DFT results

electron-attachment-induced OH loss from gas-phase Sn(OH)3 giving Sn(OH)2⁻ by r2SCAN-D4//ωB97X-D3(BJ) (remark: not checked against measurements) -> thermochemical onset at 0 K 1.27 eV
electron-impact cracking of MoBr2(CO)3 gas to MoBr2(CO)2⁺ + CO + 2e⁻ by B2GP-PLYP-D3(BJ)//ωB97X-D3(BJ) (remark: not checked against measurements; a ground state's spin is unsure) -> thermochemical onset at 0 K 9.38 eV
gas-phase dissociative electron attachment e⁻ + SiMe3(NH2) → SiMe3 + NH2⁻ by B2GP-PLYP-D3(BJ)//ωB97X-D3(BJ) (remark: not checked against measurements) -> thermochemical onset at 0 K 3.94 eV
reaction SOF4(g) + e⁻ → SOF3⁻(g) + F(g) by B2GP-PLYP-D3(BJ)//ωB97X-D3(BJ) (remark: not checked against measurements) -> thermochemical onset at 0 K -0.76 eV
gas-phase dissociative ionization e⁻ + AlCl2(Me-amd) → AlCl2⁺ + Me-amd + 2 e⁻, Me-amd: N,N'-dimethylacetamidinato by B2GP-PLYP-D3(BJ)//ωB97X-D3(BJ) (remark: not checked against measurements) -> thermochemical onset at 0 K 13.26 eV
H⁺ fragment ion production via e⁻ + SiH(OH)2 → Si(OH)2 + H⁺ + 2e⁻ in the gas phase by ωB97M-V//ωB97X-D3(BJ) (remark: not checked against measurements) -> thermochemical onset at 0 K 15.01 eV
electron-attachment-induced PH3 loss from gas-phase InCl3(PH3) giving InCl3⁻ by B2GP-PLYP-D3(BJ)//ωB97X-D3(BJ) (remark: not checked against measurements) -> thermochemical onset at 0 K -1.64 eV
dissociative electron ionisation of isolated Pb(OH) (products: Pb⁺, OH, 2 e⁻) by CCSD(T)//ωB97X-D3(BJ) (remark: not checked against measurements) -> thermochemical onset at 0 K 9.85 eV
gas-phase dissociative ionization e⁻ + In(CH2Ph)Cl2 → InCl2⁺ + CH2Ph + 2 e⁻ by r2SCAN-D4//ωB97X-D3(BJ) (remark: not checked against measurements) -> thermochemical onset at 0 K 10.11 eV
dissociative electron ionisation of an isolated ClF molecule into Cl⁺, neutral F and 2 outgoing electrons by ωB97M-V//ωB97X-D3(BJ) (remark: not checked against measurements) -> thermochemical onset at 0 K 15.63 eV
H⁺ fragment ion production via e⁻ + MoH(CO) → Mo(CO) + H⁺ + 2e⁻ in the gas phase by PBE0-D3(BJ)//ωB97X-D3(BJ) (remark: not checked against measurements) -> thermochemical onset at 0 K 16.31 eV
the gas-phase dissociative electron attachment e⁻ + Al(SiH3)Cl → AlCl⁻ + SiH3 by ωB97M-V//ωB97X-D3(BJ) (remark: not checked against measurements) -> thermochemical onset at 0 K 0.86 eV
gas-phase dissociative ionization e⁻ + MeCpH → C6H7 (SMILES [CH2]C1=CC=CC1) + H⁺ + 2 e⁻, parent molecule: 1-methylcyclopentadiene by PBE0-D3(BJ)//ωB97X-D3(BJ) -> thermochemical onset at 0 K 16.92 eV
gas-phase dissociative electron attachment e⁻ + MnCp(NH2) → MnCp⁻ + NH2 by r2SCAN-D4//ωB97X-D3(BJ) (remark: not checked against measurements) -> thermochemical onset at 0 K 2.78 eV
gas-phase dissociative electron attachment e⁻ + BMe(OtBu) → BMe + OtBu⁻ by r2SCAN-D4//ωB97X-D3(BJ) (remark: not checked against measurements) -> thermochemical onset at 0 K 3.25 eV
dissociative electron attachment to gas-phase GeH2F yielding H⁻ and GeHF by CCSD(T)//ωB97X-D3(BJ) (remark: not checked against measurements) -> thermochemical onset at 0 K 1.12 eV